{"formula": "Zr2Ru9AlC3", "sg": "Pmmm", "xc": "r2SCAN", "calculated energy gap [eV]": 0.0}
{"formula": "Sc2Al2C3", "sg": "R-3m", "xc": "HSE06", "calculated energy gap [eV]": 0.6}
{"formula": "cubic Co3Ge", "sg": "Pm-3m, cubic", "xc": "r2SCAN", "calculated energy gap [eV]": 0.0}
{"formula": "orthorhombic Ca7Zn8PdO16", "sg": "Pmn21, orthorhombic", "xc": "r2SCANh", "calculated energy gap [eV]": 2.8}